DFT results

AgHgSc2Au4Si4 (Imm2) by PBEsol -> longitudinal sound speed in the polycrystalline material 3.953 km/s, transverse sound velocity vt of the polycrystalline aggregate 1.862 km/s, elastic Debye temperature θD 240.7 K
LiLuC (F-43m, no. 216) by PET-OMAD-S+D3(BJ) (machine-learned potential) -> longitudinal sound speed in the polycrystalline material 5.430 km/s, transverse sound velocity vt of the polycrystalline aggregate 2.602 km/s, elastic Debye temperature θD 369.6 K